Computed values

We ran rev-vdW-DF2 on neutral Ga(Os) in OsGa2 (Fddd) (36-atom cell, Ga-rich growth conditions) (remark: doubtful: it includes the strain energy of another functional's geometry) and found that its formation enthalpy is 2.85 eV.
When neutral S(Ga) (site 3 of 3) in ordered In0.625Ga0.375Se0.625S0.375 (P3m1) (48-atom simulation cell, with respect to the elemental phases) is calculated with r2SCAN (remark: doubtful: it includes the strain energy of another functional's geometry), the formation enthalpy is 2.59 eV.
When neutral Fe(Ir) in Fe7Ir (I4/mmm) (32-atom cell, Fe-rich growth conditions) is calculated with PBEsol, the formation enthalpy is 0.01 eV.
We ran PBEsol on neutral v(Hf) (6-fold site) in Hf3AlC2 MAX phase (36-atom simulation cell, with respect to the elemental phases) and found that its formation enthalpy is 8.13 eV.
We ran r2SCAN on neutral v(Sn) in ordered Si0.5Ge0.25Sn0.25 (Ama2) (32-atom simulation cell, with respect to the elemental phases) and found that its formation enthalpy is 0.15 eV.
When neutral v(H) in SrZnBiH (P3m1) (36-atom simulation cell, with respect to the elemental phases) is calculated with HSE06 (remark: doubtful: it includes the strain energy of another functional's geometry), the formation enthalpy is 0.93 eV.
When a neutral Hf vacancy (site 2 of 2) in Hf3Zr2C5 (I4/mmm) (50-atom cell, from the pure elements) is calculated with r2SCAN, the formation enthalpy is 9.65 eV.
We ran PBEsol on neutral v(B) in Ti2FeRh5B2 (P4/mbm) (40-atom simulation cell, with respect to the elemental phases) and found that its formation enthalpy is 1.02 eV.
When neutral v(Rb) in Rb2CdCl2Br2 (I4/mmm) (35-atom simulation cell, with respect to the elemental phases) is calculated with PBEsol, the formation enthalpy is 4.85 eV.
When a neutral Au-on-Mg antisite in MgAuIn (P-62m) (27-atom cell, from the pure elements) is calculated with PBEsol, the formation enthalpy is 0.79 eV.
When neutral La(Ga) in La5Ga2Sn (I4/mcm) (32-atom simulation cell, with respect to the elemental phases) is calculated with WC (remark: doubtful: it includes the strain energy of another functional's geometry), the formation enthalpy is 1.37 eV.
We ran HSE06 on neutral v(Pt) (next to 8 Al and 2 Cu) in IrPt2CuAl8 (C222) (36-atom simulation cell, with respect to the elemental phases) (remark: doubtful: it includes the strain energy of another functional's geometry) and found that its formation enthalpy is 3.10 eV.
When a neutral Zn-on-Si antisite in Nb4ZnSi (P4/mcc) (24-atom cell, from the pure elements) is calculated with HSE06 (remark: doubtful: it includes the strain energy of another functional's geometry), the formation enthalpy is 2.18 eV.
When a neutral In vacancy in CaCu2In (Pmma) (32-atom cell, from the pure elements) is calculated with r2SCAN, the formation enthalpy is 1.59 eV.
We ran HSE06 on neutral v(Cu) in NbCuAl2 (P4/mmm) (32-atom simulation cell, with respect to the elemental phases) (remark: doubtful: it includes the strain energy of another functional's geometry) and found that its formation enthalpy is 1.80 eV.
We ran r²SCAN+D3(BJ) on neutral O(i) in MgSnO2 (Aem2) (32-atom simulation cell, with respect to the elemental phases) and found that its formation enthalpy is -0.91 eV.